Computed values

When hexagonal Ni12Ti2P7 (P-6) is calculated with r2SCAN meta-GGA, the L* (CIELAB colour) is 74, the redness (a*) is 2, the b* (CIELAB color) is 0.00 and the C* is 2.